{"formula": "ordered ZrTe₀.₅Se₀.₅", "sg": "Imma, no. 74", "xc": "DFT (PBEsol)", "remark": "doubtful: it relaxed to a cell whose proportions differ from the given one's by over 8%", "near-Fermi-level density of states (DOS, window half-width ≈ 0.4 eV) [states/eV per atom]": 0.583, "ω_max(Γ) of the simulation cell [cm⁻¹]": 224.0, "enthalpy of mixing ΔH_mix from the P4/nmm end members ZrSe and ZrTe [meV atom⁻¹]": 28.82}
{"formula": "N3 P1 Zr4", "sg": "Pm3̄m, no. 221", "xc": "DFT (PBEsol)", "near-Fermi-level density of states (DOS, window half-width ≈ 0.4 eV) [states/eV per atom]": 0.370, "shear modulus (VRH average) [GPa]": 131.0, "VRH Young's modulus [GPa]": 326.8, "ω_max(Γ) of the simulation cell [cm⁻¹]": 537.7, "enthalpy of mixing ΔH_mix from the Fm3̄m end members ZrP and ZrN [meV atom⁻¹]": 328.1, "Voigt-Reuss-Hill Poisson ratio ν_VRH": 0.248}
{"formula": "Cu2 Ni1", "sg": "P3̄m1, no. 164", "xc": "PBEsol+SOC", "near-Fermi-level density of states (DOS, window half-width ≈ 0.4 eV) [states/eV per atom]": 0.659}
{"formula": "O3 Sn2 Zn1", "sg": "C2/m, no. 12", "xc": "vdW-DF-cx", "near-Fermi-level density of states (DOS, window half-width ≈ 0.4 eV) [states/eV per atom]": 0.176}
{"formula": "Ni1 O4 Ta1", "sg": "I4̄m2, no. 119", "xc": "N12", "near-Fermi-level density of states (DOS, window half-width ≈ 0.4 eV) [states/eV per atom]": 0.290}
{"formula": "Nb2 Ru1", "sg": "C2/m, no. 12", "xc": "r2SCAN meta-GGA", "near-Fermi-level density of states (DOS, window half-width ≈ 0.4 eV) [states/eV per atom]": 0.836, "ω_max(Γ) of the simulation cell [cm⁻¹]": 262.2}
{"formula": "Ga1 Mn6 Si3 Sn2", "sg": "Cmmm, no. 65", "case": "under an applied pressure of 8 GPa", "xc": "r2SCAN meta-GGA", "near-Fermi-level density of states (DOS, window half-width ≈ 0.4 eV) [states/eV per atom]": 0.770, "spin polarization near E_F [%]": -43.25, "maximum spin magnetic moment on a single atom [Bohr magnetons]": 1.896}
{"formula": "S5 Se3 Sn3 Ta1", "sg": "Pm, no. 6", "xc": "HSE06 hybrid DFT", "near-Fermi-level density of states (DOS, window half-width ≈ 0.4 eV) [states/eV per atom]": 0.120}
{"formula": "NbReMo2Se8", "sg": "Pmm2", "case": "+3% biaxial strain in the (010) plane", "xc": "TM", "near-Fermi-level density of states (DOS, window half-width ≈ 0.4 eV) [states/eV per atom]": 0.422}
{"formula": "Nb1 S2 Se6 Sn3", "sg": "P3m1, no. 156", "xc": "DFT-LDA", "remark": "doubtful: it relaxed to a cell whose proportions differ from the given one's by over 8%", "near-Fermi-level density of states (DOS, window half-width ≈ 0.4 eV) [states/eV per atom]": 0.446}
{"formula": "ordered NbSi₀.₇₅Ge₀.₂₅Se", "sg": "I4̄2m, no. 121", "xc": "HSE06+D3(BJ)", "near-Fermi-level density of states (DOS, window half-width ≈ 0.4 eV) [states/eV per atom]": 0.330}
{"formula": "Ga1 Pd1 Sr1 Zn1", "sg": "Cm, no. 8", "xc": "r2SCAN meta-GGA", "near-Fermi-level density of states (DOS, window half-width ≈ 0.4 eV) [states/eV per atom]": 0.424}
{"formula": "Ca1 Co2 P1 Si1", "sg": "Fmm2, no. 42", "xc": "OFR2", "near-Fermi-level density of states (DOS, window half-width ≈ 0.4 eV) [states/eV per atom]": 0.615}
{"formula": "Hf3 Mg3 Ni1 Pd5", "sg": "Cmm2, no. 35", "xc": "SOGGA", "near-Fermi-level density of states (DOS, window half-width ≈ 0.4 eV) [states/eV per atom]": 0.582, "enthalpy of mixing ΔH_mix from the P4/mmm end members MgHfPd₂ and MgHfNi₂ [meV atom⁻¹]": 1.653}
{"formula": "In1 Mg1 Ni1 Sc2", "sg": "Cmcm, no. 63", "xc": "HSE12s", "near-Fermi-level density of states (DOS, window half-width ≈ 0.4 eV) [states/eV per atom]": 0.363}
{"formula": "CdO", "sg": "Fm-3m", "xc": "DFT-LDA", "near-Fermi-level density of states (DOS, window half-width ≈ 0.4 eV) [states/eV per atom]": 0.324, "ω_max(Γ) of the simulation cell [cm⁻¹]": 432.6}